DFT results

- tetragonal Li$_2$InCl$_5$ in No. 87: SevenNet-l3i5 (machine-learned potential) shear modulus (Hill average) 9.68 GPa, Young's modulus (Hill average) 25.04 GPa, elastic constant C11 40.50 GPa, elastic constant C12 3.10 GPa, elastic constant C13 10.98 GPa, elastic constant C33 54.59 GPa
- full-Heusler MnCu$_2$In: GGA-PBE magnetic moment 0.94 μB per atom; vs experiment: saturation moment per atom 0.988 μB (Heusler, 0 K)
- TlBiTe2 in R-3m: r2SCAN meta-GGA formation energy -0.36 eV per atom
- monoclinic TiSiN$_2$O in No. 9, under uniaxial strain of +0.5% in the [001] direction: GGA-PBEsol (remark: without LO-TO splitting) highest zone-center phonon 947 cm⁻¹